Calculations on monoclinic Sc2Si2O7(110) with a cubic GaP(110) overlayer, fit 2 with r2SCAN+rVV10 with HSE06 band edges yield a valence offset (film less substrate) of 3.50 eV and a conduction offset (film less substrate) of -0.672 eV. With DFT (r2SCAN), we obtain for Mn2Fe3Al4 in I4/mmm a formation energy of -0.18 eV per atom. With r2SCAN+rVV10 with HSE06 band edges, we obtain for C2/c Cu6Sn5(001) on C2/c SrSiO3(11-1) (remark: this method failed a lab check: a barrier's change between two metals on one substrate) an electron barrier of 2.15 eV and a hole barrier of 4.31 eV. With r2SCAN with HSE06 band edges, we obtain for Er3Si5/In2AsP(001) (remark: this method failed a lab check: a barrier's change between two contacts on one III–V crystal; this method failed a lab check: a barrier's change between two nitrides or other such compounds on Si or Ge; 4f levels left out) an electron barrier of -0.147 eV and a hole barrier of 0.898 eV.